First-principles data

| formula | symmetry | functional | remark | crystal density [g cm⁻³] | experiment |
|---|---|---|---|---|---|
| Al2PtIr | P4/mmm | DFT-r2SCAN | - | 13.2 | - |
| InRu4Nb3 | R-3m | DFT-r2SCAN | - | 10.4 | - |
| Ga2CuLaSi | Imm2 | DFT-r2SCAN | - | 6.63 | - |
| tetragonal yttrium oxyfluoride | - | DFT-r2SCAN | elastically unstable | 5.01 | YOF (rhombohedral, R-3m): density = 5.23 g/cm³ (powder, X-ray density, X-ray diffraction) |
| Y7C2Bi3 | Cmmm | r²SCAN+rVV10 | - | 7.15 | - |
| Yb4Ge3O9F6 | Cmcm | DFT-r2SCAN | - | 7.03 | - |
| ZnCaBaTe3 | Cmcm | r²SCAN+rVV10 | - | 5.27 | - |
| Ga3Zn4Ba2Si | P-4m2 | DFT-r2SCAN | - | 5.94 | - |
| BaRhOF4 | Pbcm | DFT-r2SCAN | - | 5.59 | - |
| Zn3Sc2Ge | Fmmm | DFT-r2SCAN | - | 5.81 | - |
| Pt9Ti2Sb | P4/mmm | DFT-r2SCAN | - | 17.5 | - |
| CrCoCuO4 | P4_122 | r²SCAN+U | - | 5.52 | - |
| Nb2Zn2Al | Cmmm | DFT-r2SCAN | elastically unstable | 7.21 | - |
| In2S3 | Cm | r²SCAN+rVV10 | - | 4.76 | In2S3 (β, I41/amd): density = 4.613 g/cm³ (single crystal) |
| Na3Ca4P3O15Te | P6_3 | DFT-r2SCAN | - | 3.34 | - |
| Ba3P | R-3m | r²SCAN+rVV10 | - | 3.41 | - |
| BaMoF7 | P21/m | r²SCAN+U | - | 4.71 | - |
| Mn3Co3Cu2O16 | Cm | r²SCAN+U | - | 4.97 | - |
| Fe2LaSi2 | I4/mmm | DFT-r2SCAN | - | 5.94 | - |
| Mg2BaF8 | C2/m | DFT-r2SCAN | - | 4.19 | - |
| AlMo4Te4Se4 | F-43m | DFT-r2SCAN | - | 6.60 | - |
| Zn3ScLa | Cmcm | DFT-r2SCAN | - | 5.98 | - |
| Rh4LaSr2Sb3 | P-4m2 | DFT-r2SCAN | - | 7.79 | - |
| BiMg2O2(AsO4) | Cmcm | DFT-r2SCAN | - | 5.44 | - |
| SnGaBiO5 | C2/c | DFT-r2SCAN | - | 7.44 | - |
| Ba2Ca | I4/mmm | DFT-r2SCAN | - | 2.95 | - |
| GaAg2BaS4 | I222 | DFT-r2SCAN | - | 4.97 | - |
| W3BaO9 | Pmma | r²SCAN+U | - | 7.56 | - |
| C28H24Co2N6O12 | P-1 | r²SCAN+rVV10 | - | 1.86 | - |
| NbTi8NiBa10O30 | I4/mmm | r²SCAN+U | - | 6.12 | - |
| FeZr6Si2 | P-62m | DFT-r2SCAN | - | 6.24 | - |
| K2CdZr(C2O4)4·8H2O | I-4 | r²SCAN+rVV10 | - | 2.38 | - |